HfZrSn2S8 in Cm / r²SCAN+D3(BJ)+SOC (remark: doubtful: it includes the strain energy of another functional's geometry) / formation energy referenced to the P3m1 phases of ZrSnS4 and HfSnS4 0.129 meV atom⁻¹